[RPBE on r²SCAN+rVV10 geometries] short-circuited W(110)/Hf0.5Zr0.5O2(001)/W(110) capacitor with a polar Pca2_1 film, 8 cation planes thick, ordered alloy, bcc W strained to fit the film, abrupt single-domain model, polarization counted from cubic fluorite, with Ta in place of all the outermost cations and 1/2 O added for each outermost cation at its top interface (remark: not checked against measurements): change in mean electron barrier of both interfaces on polarization reversal (Pup − P_down) = -0.55 eV, energy asymmetry between the polar states, E(Pup) − E(P_down) = -0.16 J/m2
[LDA on r²SCAN+rVV10 geometries] w-Al0.67Sc0.33N(0001) capacitor (Al(111) electrodes, shorted, V = 0), 8 cation planes thick, ordered alloy with zigzag chains of the rarer cation, fcc Al strained to fit the film, abrupt single-domain model, with 1 N removed and 1 O added for each outermost cation at its top interface (remark: not checked against measurements; an electrode reconstructed; carriers spilled into the film in r2SCAN+rVV10, so barriers and fields reflect a pinned band edge, not the interface): change in mean electron barrier of both interfaces on polarization reversal (Pup − P_down) = -0.57 eV
[RPBE on r²SCAN+rVV10 geometries] short-circuited Ru(0001)/Hf0.5Zr0.5O2(111)/Ru(0001) capacitor with a polar Pca2_1 film, 6 cation planes thick, ordered alloy, hcp Ru strained to fit the film, abrupt single-domain model, polarization counted from cubic fluorite, with La in place of all the outermost cations and 1/2 O removed for each outermost cation at its top interface (remark: not checked against measurements): change in mean electron barrier of both interfaces on polarization reversal (Pup − P_down) = -0.22 eV, energy asymmetry between the polar states, E(Pup) − E(P_down) = -0.18 J/m2
[LDA on r²SCAN+rVV10 geometries] short-circuited TiN(111)/Pca2_1-Hf0.5Zr0.5O2(001)/TiN(111) heterostructure with each electrode terminated by its Ti plane, 8 cation planes thick, ordered alloy, rock-salt TiN strained to fit the film, abrupt single-domain model, polarization counted from cubic fluorite, with 1/2 O removed for each outermost cation at its top interface (remark: not checked against measurements): change in mean electron barrier of both interfaces on polarization reversal (Pup − P_down) = -0.03 eV, energy asymmetry between the polar states, E(Pup) − E(P_down) = 0.00 J/m2
[TASK on r²SCAN+rVV10 geometries] short-circuited Mo(110)/Hf0.5Zr0.5O2(001)/Mo(110) capacitor with a polar Pca2_1 film, 8 cation planes thick, ordered alloy, bcc Mo strained to fit the film, abrupt single-domain model, polarization counted from cubic fluorite, with Ti in place of all the outermost cations at its top interface (remark: not checked against measurements): change in mean electron barrier of both interfaces on polarization reversal (Pup − P_down) = 0.55 eV
[r²SCAN+rVV10] a shorted capacitor of tetragonal (P4mm) PbTiO3 (001) between Pt(001) electrodes, 17 cation planes thick, ending in TiO2, fcc Pt strained to fit the film, abrupt single-domain model, with Zr in place of all the outermost cations at its top interface (remark: not checked against measurements; a band edge is near the Fermi level in r2SCAN+rVV10, so carriers may spill into the film): change in mean electron barrier of both interfaces on polarization reversal (Pup − P_down) = 0.92 eV